Within PBE, a sheet of MoSSe (+1.2% uniaxial strain along a shortest lattice vector) is found to have a nearest-neighbor distance averaged over all atoms of 2.455 angstrom, a vertical distance between the top and bottom atoms of 3.224 angstrom, a smallest first-neighbour distance of molybdenum of 2.417 angstrom, a maximum distance from Mo to its first-shell neighbors of 2.541 angstrom and an in-plane transverse strain of -0.288 %. Within HSE06, an ultrathin sheet of H2MnO2 (in-plane εxx = εyy = -1%) is found to have an ionization potential of 3.21 eV. Within r2SCAN+D3(BJ), Se3Cl2 in P21/c is found to have a unit-cell parameter a of 6.965 angstrom, a length of lattice vector b of 7.951 angstrom, a c lattice constant of 10.85 angstrom, a density ρ of 3.905 g/cm^3, a nearest-neighbor distance averaged over all atoms of 2.302 angstrom and a β (conventional cell) of 119.3 °. Within PBE, CsPbClI2 in Pmmm is found to have an aggregate shear-wave velocity VS of 0.962 km/s and a Debye temperature from elastic constants of 90.35 K. HfSn3S2Se6 in P3m1 ((0001) in-plane biaxial strain of -0.8%) was studied in PBE+D3(BJ), where its theoretical VBM–CBM gap equals 0.48 eV. YInGa2O6 in P-3m1 was studied in HSE06@PBE, where its theoretical VBM–CBM gap equals 3.48 eV. ScPb2TaO6 in Amm2 was studied in WC, where its average volume per atom equals 13.5 Å3/atom. ordered AlP0.25As0.5Sb0.25 in Cm was studied in r2SCAN (remark: doubtful), where its electron effective mass m* equals 0.33 m_0.